{"formula": "SrZrPd2Sb2", "sg": "P-3m1", "xc": "HSE06", "calculated band gap with spin-orbit coupling [eV]": 0.00}
{"formula": "TlBa5I4", "sg": "I4/m", "xc": "r2SCAN+rVV10", "calculated band gap with spin-orbit coupling [eV]": 0.00}
{"formula": "BaPd2Sn5", "sg": "Immm", "xc": "r2SCAN", "calculated band gap with spin-orbit coupling [eV]": 0.00}
{"formula": "RaLaCl4", "sg": "C2/c", "xc": "HSE06", "calculated band gap with spin-orbit coupling [eV]": 0.00}
{"formula": "Ag2GeSbSe4", "sg": "Pmn21", "xc": "HSE06", "calculated band gap with spin-orbit coupling [eV]": 0.00}
{"formula": "W2NiIr9", "sg": "P4/mmm", "xc": "r2SCAN", "calculated band gap with spin-orbit coupling [eV]": 0.00}
{"formula": "Pb4Zr3TiO12", "sg": "I4mm", "xc": "HSE06", "calculated band gap with spin-orbit coupling [eV]": 3.01}
{"formula": "BaAgAu3", "sg": "Cmcm", "xc": "HSE06", "calculated band gap with spin-orbit coupling [eV]": 0.00}